DFT results

Al in place of Si at the Σ3 (111)[1-10] symmetric tilt boundary of CaF2-structure NiSi$_{2}$, 0.88 nm² per solute atom by r2SCAN (remark: not checked against measurements) => segregation energy from a substitutional site in bulk NiSi2 (negative if bound) (most stable site) 0.57 eV
As substituting for Si at the metastable form of the coincidence interface of Si-terminated NiSi2(111) with O-terminated α-quartz SiO2(0001), one solute atom per 0.88 nm², matched at 7:4 surface cells, rotated by 19.1°, SiO2 strained by 2.4% and 2.4% by PBEsol (remark: not checked against measurements; an idealized interface, with no sites tried inside the SiO2; the partner has distorted; the clean interface may be only metastable) => segregation energy from a substitutional site in bulk NiSi2 (negative if bound) (most stable site) -1.10 eV